Calculated properties

hybrid DFT (HSE06) gives Y on Hf's site in monoclinic HfO2 in P21/c (charge -1) a d(Y–O) for the 2 closest O atoms of 2.15 Å, a longitudinal force constant Φ_L(Y–O) for the 2 O atoms nearest to Y of 6.5 eV/Å², an Y–O distance (3rd nearest O atom) of 2.23 Å, an Y–O stretching force constant for the 3rd nearest O atom of 4.8 eV/Å², a d(Y–O) for the 4th nearest O atom of 2.26 Å and an Y–O stretching force constant for the 4th nearest O atom of 3.4 eV/Å². DFT (PBEsol) predicts that Y on In's site in ZnInGaO4 in R3m (ordered model, neutral) (remark: its small supercell probably lowers the symmetry) has a d(Y–O) for the 3 closest O atoms of 2.24 Å, a longitudinal force constant Φ_L(Y–O) for the 3 O atoms nearest to Y of 4.5 eV/Å², a d(Y–O) for the 4th–6th nearest O atoms of 2.29 Å and a bond-stretching force constant k between Y and its 4th through 6th closest O atoms of 3.0 eV/Å². DFT (PBEsol) gives an Y_Ge center in rutile GeO2 (charge -1) a d(Y–O) for the 2 closest O atoms of 2.11 Å and an Y–O distance (3rd to 6th nearest O atoms) of 2.13 Å. DFT (PBEsol) gives an Y_Ga center in monoclinic Ga2O3 (octahedral Ga site, neutral) a d(Y–O) for the 3 closest O atoms of 2.14 Å, a longitudinal force constant Φ_L(Y–O) for the 3 O atoms nearest to Y of 8.7 eV/Å², a d(Y–O) for the 4th nearest O atom of 2.25 Å, an Y–O stretching force constant for the 4th nearest O atom of 4.7 eV/Å², a d(Y–O) for the 5th–6th nearest O atoms of 2.28 Å and a bond-stretching force constant k between Y and its 5th through 6th closest O atoms of 3.7 eV/Å². hybrid DFT (HSE06) gives an Y_Mg center in rock-salt MgO (charge +1) a d(Y–O) for the 6 closest O atoms of 2.18 Å and a longitudinal force constant Φ_L(Y–O) for the 6 O atoms nearest to Y of 6.6 eV/Å².